Calculated properties

In vacancy near the amorphous HfO<sub>2</sub>/amorphous In<sub>2</sub>O<sub>3</sub> interface, 3.0 angstroms inside the In<sub>2</sub>O<sub>3</sub> (amorphous) from interface 1 by r2SCAN meta-GGA (remark: one site in one model; a metastable level in HSE06; the glass itself may hold the carrier; includes a wider rearrangement of the stack; a broken-symmetry spin state; the same calculation in HSE06 missed its lab check) -> ε(+3/+2) − E<sub>VBM</sub>, a-In<sub>2</sub>O<sub>3</sub> 0.01 eV, ε(+2/+1) − E<sub>VBM</sub>, a-In<sub>2</sub>O<sub>3</sub> 0.23 eV